With vdW-DF-cx, we obtain for SSb4Te2 (#166) a volume of 29.4 Å³/atom.

Calculations on B4GdRh4 (#137) with DFT-r2SCAN yield a volume of 11.7 Å³/atom.